Computed values

reduced-density amorphous InGaZnO4 (ρ = 4.75 g cm⁻³), In atom (bonded to 4 O; 3.24 Å from the defect) at interstitial H (charge -1; as H on metal; nearest metals Zn at 1.6 Å, In at 2.1 Å, Zn at 2.1 Å, Ga at 3.0 Å and In at 3.2 Å); r²SCAN (remark: such values missed their lab check, which had only other elements; a learned potential made the glass; usually not the lowest form at this charge); quadrupole coupling C_Q of ¹¹⁵In -324 MHz; field-gradient asymmetry η 0.48